Simulation summary

GW (G0W0@r2SCAN) gives BiF3 (space group Cmcm) an onset of the high-absorption region (α ≥ 10/μm) of 7.588 eV and an imaginary part of the refractive index at 589 nm of 0.000.

TASK predicts that Hg2 Se1 Te2 Zn1 (space group No. 156) (pressure: 2 GPa) has an onset of the high-absorption region (α ≥ 10/μm) of 1.962 eV, a power reflection coefficient at 589 nm of 29.86 %, a refractive index at a wavelength of 589 nm of 3.276, a refractive index at a wavelength of 193 nm of 1.915 and an imaginary part of the refractive index at 193 nm of 1.819.

r2SCAN meta-GGA predicts that Mg2PN3 (space group Cmc21) (+1.5% uniaxial strain along [001], other dimensions held) has an onset of the high-absorption region (α ≥ 10/μm) of 5.619 eV, a power reflection coefficient at 589 nm of 11.57 %, a refractive index at a wavelength of 589 nm of 2.031, an imaginary part of the refractive index at 589 nm of 0.000, a refractive index at a wavelength of 193 nm of 2.735 and an imaginary part of the refractive index at 193 nm of 0.539.

MS2 predicts that Ca4 Mg1 Se6 Sr1 (space group No. 12) has an onset of the high-absorption region (α ≥ 10/μm) of 3.588 eV, a power reflection coefficient at 589 nm of 17.82 %, a refractive index at a wavelength of 589 nm of 2.461, an imaginary part of the refractive index at 589 nm of 0.000, a refractive index at a wavelength of 193 nm of 2.268 and an imaginary part of the refractive index at 193 nm of 1.753.

DFT (PBEsol) gives ZrSeTe (space group I212121) an onset of the high-absorption region (α ≥ 10/μm) of 1.550 eV, a power reflection coefficient at 589 nm of 38.05 %, a refractive index at a wavelength of 589 nm of 3.756, an imaginary part of the refractive index at 589 nm of 1.278, a refractive index at a wavelength of 193 nm of 1.482 and an imaginary part of the refractive index at 193 nm of 1.250.

DFT (PBEsol) predicts that La1 Mo1 N3 (space group No. 40) (keeping the YMoN$_{3}$ lattice) has an onset of the high-absorption region (α ≥ 10/μm) of 2.037 eV, a power reflection coefficient at 589 nm of 33.90 %, a refractive index at a wavelength of 589 nm of 3.701, an imaginary part of the refractive index at 589 nm of 0.544, a refractive index at a wavelength of 193 nm of 2.133 and an imaginary part of the refractive index at 193 nm of 1.687.

HSE06 hybrid DFT gives Al1 Ga2 N2 P1 (space group No. 44) an onset of the high-absorption region (α ≥ 10/μm) of 3.872 eV, a power reflection coefficient at 589 nm of 20.45 %, a refractive index at a wavelength of 589 nm of 2.651, an imaginary part of the refractive index at 589 nm of 0.020, a refractive index at a wavelength of 193 nm of 2.938 and an imaginary part of the refractive index at 193 nm of 1.895.

evGW0@r2SCAN predicts that tetragonal YSF has an onset of the high-absorption region (α ≥ 10/μm) of 4.776 eV, a power reflection coefficient at 589 nm of 16.67 %, a refractive index at a wavelength of 589 nm of 2.380, an imaginary part of the refractive index at 589 nm of 0.000, a refractive index at a wavelength of 193 nm of 3.073 and an imaginary part of the refractive index at 193 nm of 1.074.

r2SCAN meta-GGA predicts that Cu2 Ge1 Mn1 S4 (space group No. 121) ((001) plane strained biaxially by +2%) has an onset of the high-absorption region (α ≥ 10/μm) of 1.925 eV, a power reflection coefficient at 589 nm of 28.55 %, a refractive index at a wavelength of 589 nm of 3.157, an imaginary part of the refractive index at 589 nm of 0.626, a refractive index at a wavelength of 193 nm of 2.178 and an imaginary part of the refractive index at 193 nm of 1.537.

r2SCAN meta-GGA gives pyrite-type GeN$_{2}$ (ε_[111] = -1%, uniaxial) an onset of the high-absorption region (α ≥ 10/μm) of 4.057 eV, a power reflection coefficient at 589 nm of 20.17 %, a refractive index at a wavelength of 589 nm of 2.631, an imaginary part of the refractive index at 589 nm of 0.000, a refractive index at a wavelength of 193 nm of 3.335 and an imaginary part of the refractive index at 193 nm of 1.391.

DFT (PBEsol) gives alpha-Li$_{3}$N an onset of the high-absorption region (α ≥ 10/μm) of 1.889 eV, a power reflection coefficient at 589 nm of 28.07 %, a refractive index at a wavelength of 589 nm of 3.038, an imaginary part of the refractive index at 589 nm of 0.767, a refractive index at a wavelength of 193 nm of 1.357 and an imaginary part of the refractive index at 193 nm of 0.798. Measurements on it find a refractive index of 2.12 (at 589 nm).

r2SCAN meta-GGA gives Ag3 Cu1 S2 (space group No. 88) ((001) plane strained biaxially by -0.8%) an onset of the high-absorption region (α ≥ 10/μm) of 2.072 eV, a power reflection coefficient at 589 nm of 34.68 %, a refractive index at a wavelength of 589 nm of 3.786, a refractive index at a wavelength of 193 nm of 1.771 and an imaginary part of the refractive index at 193 nm of 1.704.

mTASK predicts that Sc2In2Sb3F3 (space group C2) has an onset of the high-absorption region (α ≥ 10/μm) of 1.453 eV, a power reflection coefficient at 589 nm of 38.06 %, a refractive index at a wavelength of 589 nm of 3.517, an imaginary part of the refractive index at 589 nm of 1.520, a refractive index at a wavelength of 193 nm of 1.248 and an imaginary part of the refractive index at 193 nm of 1.487.

M11 gives Cd2 Cu1 Ga1 S4 (space group No. 31) an onset of the high-absorption region (α ≥ 10/μm) of 7.179 eV, a power reflection coefficient at 589 nm of 10.33 %, a refractive index at a wavelength of 589 nm of 1.947, a refractive index at a wavelength of 193 nm of 2.257 and an imaginary part of the refractive index at 193 nm of 0.000.

HSE06+D3(BJ) gives Hf2 S5 Se1 Sn1 (space group No. 156) an onset of the high-absorption region (α ≥ 10/μm) of 2.637 eV, a power reflection coefficient at 589 nm of 26.90 %, a refractive index at a wavelength of 589 nm of 3.155, an imaginary part of the refractive index at 589 nm of 0.001, a refractive index at a wavelength of 193 nm of 2.668 and an imaginary part of the refractive index at 193 nm of 1.839.

r2SCAN meta-GGA predicts that Br4 Cd1 Na2 (space group No. 65) (ε_[001] = -2.25%, uniaxial) has an onset of the high-absorption region (α ≥ 10/μm) of 4.744 eV, a power reflection coefficient at 589 nm of 9.005 %, a refractive index at a wavelength of 589 nm of 1.857, an imaginary part of the refractive index at 589 nm of 0.000, a refractive index at a wavelength of 193 nm of 2.305 and an imaginary part of the refractive index at 193 nm of 0.397.